Task: estimate the r2SCAN result for the (101) surface of La2Sb (P4/nmm) (16.4 Å film).
Answer: DOS within ~0.2 eV of EF 1.185 states/eV per atom

Q: What does HSE12s give for the (100) surface plane of Hf2Ta3VC6 (C2/m) (film thickness 9.4 Å) (remark: doubtful: it includes the strain energy of another functional's geometry)?
A: The surface energy is 3.8 J/m^2.

Task: estimate the r2SCAN result for neutral lanthanum on the lutetium site (LaLu) in LaLuO3 (R-3) (30-site supercell).
Answer: mean outward relaxation of the nearest neighbours around the defect 0.129 Å and largest displacement of a host atom 0.214 Å

Task: estimate the r2SCAN+D3(BJ) result for Br substituting for S (site 4 of 4) in ZrSn3S8 (P-3m1) (1 in 24) (remark: doubtful: the moment doesn't fit the electron count, so bands are partly filled on this k-mesh).
Answer: net magnetic moment of the simulation cell (spin only) 0.517 μB and largest atomic spin magnetic moment 0.045 μB

Task: estimate the AM05 result for a neutral antimony vacancy (VSb) in Ag6SnSb (P4/mmm) (32-site supercell, all Δμ = 0 relative to the elemental phases) (remark: doubtful: it includes the strain energy of another functional's geometry).
Answer: defect formation enthalpy ΔHf 1.4 eV

Q: What does vdW-DF2 give for Ta3Cr (P4/mmm)?
A: The DOS within ~0.4 eV of EF is 1.166 states/eV per atom.

Task: estimate the r2SCAN+SOC result for SrCaPt2Al6 (Amm2).
Answer: DOS within ~0.4 eV of EF 0.420 states/eV per atom and E_mix (ref. SrPtAl3 and CaPtAl3, both I4mm) 2.925 meV per atom

Q: What does HSE06 give for Na2AlGaP2H2 (Cm) (remark: doubtful: it includes the strain energy of another functional's geometry)?
A: The E_mix (ref. NaAlPH and NaGaPH, both P63mc) is 1.212 meV per atom.